Compound & Symmetry & Method & Volume [Å³ per atom] \\
\hline
MgZnO2 & P4/mmm & rigid-ion Morse (force field) & 9.3 \\